Simulation summary

Q: What does HSE06 on r2SCAN geometries give for a Ga atom (neighbours O at 1.79, 1.79, 1.87 and 1.94 Å; nearest metal Ga at 2.69 Å; 2.29 Å from the defect) at interstitial H (charge +1; as a hydroxyl; nearest metals Ga at 2.3 Å, Ga at 2.5 Å, In at 2.5 Å, Ga at 2.6 Å and Ga at 3.0 Å) in amorphous In-Ga-O with In:Ga = 1:5 (remark: such values missed their lab check; a learned potential made the glass)?
A: The quadrupole coupling C_Q of ⁷¹Ga is 31.9 MHz and the field-gradient asymmetry η is 0.56.

Q: What does HSE06 on r2SCAN geometries give for a Ga atom (bonded to 4 O; 3.81 Å from the defect) at an O vacancy (charge 0; the missing O was bonded to 3 Ga; nearest metals Ga at 1.5 Å, Ga at 1.8 Å, Ga at 2.4 Å, Zn at 3.2 Å and Ga at 3.5 Å) in amorphous Ga-Zn-O with Ga:Zn = 5:1 (remark: such values missed their lab check; a learned potential made the glass)?
A: The quadrupole coupling C_Q of ⁷¹Ga is -20.3 MHz.

Task: estimate the HSE06 on r2SCAN geometries result for a Ga atom (bonded to 4 O; 3.74 Å from the defect) at an O vacancy holding one H (charge +1; as H on metal; the missing O was bonded to 2 Ga and 1 Zn; nearest metals Ga at 1.6 Å, Zn at 1.9 Å, Ga at 2.1 Å, Zn at 3.4 Å and Zn at 3.7 Å) in amorphous Ga-Zn oxide (Ga:Zn = 2:1) (remark: such values missed their lab check; a learned potential made the glass).
Answer: quadrupole coupling C_Q of ⁷¹Ga 13.2 MHz

Q: What does r²SCAN give for a Ga atom (bonded to 5 O; 3.41 Å from the defect) at an O vacancy holding one H (charge -1; as H on metal; the missing O was bonded to 3 Ga; nearest metals Ga at 1.6 Å, In at 2.2 Å, Ga at 2.3 Å, Ga at 2.9 Å and Ga at 3.4 Å) in amorphous In-Ga-O with In:Ga = 1:2 (remark: such values missed their lab check; a learned potential made the glass; metals trap two of the electrons, and in HSE06 such forms are almost never as stable as charge +1)?
A: The quadrupole coupling C_Q of ⁷¹Ga is 17.3 MHz and the field-gradient asymmetry η is 0.70.